formula & symmetry & functional & energy of formation [eV/atom] & expt. \\
\hline
RbScPuBr6 & P-31c & r²SCAN+rVV10 & -1.92 & - \\
Sc$_2$CoNiIn$_4$ & Amm2 & DFT-r2SCAN & -0.34 & - \\
MnPt2Se6 & C2/m & r²SCAN+rVV10 & -0.50 & - \\
La$_2$FeRhSi$_2$ & P$\bar{4}$m2 & DFT-r2SCAN & -0.72 & - \\
Y$_6$CuAl$_5$ & Cmmm & DFT-r2SCAN & -0.40 & - \\
SrMnGe & P4/nmm & DFT-r2SCAN & -0.57 & - \\
PdAgAuAl & P4mm & DFT-r2SCAN & -0.44 & - \\
Au$_{14}$SnSb & Amm2 & DFT-r2SCAN & 0.03 & - \\
Ba$_2$Pd$_4$InSn$_3$ & P$\bar{4}$m2 & DFT-r2SCAN & -0.74 & - \\
FeV$_2$O$_6$ & P$\bar{1}$ & r²SCAN+U & -2.18 & FeV2O6 (phase not stated): formation enthalpy = -1899 kJ/mol, or -2.187 eV/atom (298 K) \\
HfTiCl$_6$ & P$\bar{3}$1c & r²SCAN+U+rVV10 & -2.02 & - \\
YbFe4Cm3O12 & Pm & r²SCAN+U & -2.69 & - \\
TmMo$_6$Se$_8$ Chevrel phase & - & DFT-r2SCAN & -0.82 & - \\
GaGeBr & Cmcm & r²SCAN+rVV10 & -0.43 & - \\
BaAg$_2$SiTe$_2$Se$_2$ & C2 & r²SCAN+rVV10 & -0.75 & - \\
BaHg$_4$ & I4/mmm & DFT-r2SCAN & -0.44 & - \\
CsKSiTe2Se & C2/m & r²SCAN+rVV10 & -0.91 & - \\
Cs$_3$BaMn$_2$Br$_9$ & P$\bar{3}$m1 & r²SCAN+U+rVV10 & -1.82 & - \\
Rb$_2$NaZn$_2$F$_7$ & I4/mmm & DFT-r2SCAN & -2.79 & - \\
LaCuSb & P-6m2 & DFT-r2SCAN & -0.90 & - \\
BaLaPd$_8$B$_2$ & P6/mmm & DFT-r2SCAN & -0.60 & - \\
Sr2Pd2Sb3 & Cmcm & r²SCAN+rVV10 & -0.85 & - \\
Mg$_3$AgIn & Pm$\bar{3}$m & DFT-r2SCAN & -0.12 & - \\
Y3ScCu4 & P4/mmm & DFT-r2SCAN & -0.23 & - \\